Within GW (G0W0@PBE), rutile stannic oxide is found to have a calculated band gap of 1.75 eV. As measured, it has a band gap of 3.62 eV (rutile, 298 K). Within DFT (r2SCAN), L12 LuAl3 (Pm-3m) (+1% biaxial strain in the (001) plane) is found to have a calculated band gap of 0.00 eV. Measurements on unstrained LuAl3 (Pm-3m) find a band gap of 0 eV (a metal, no gap).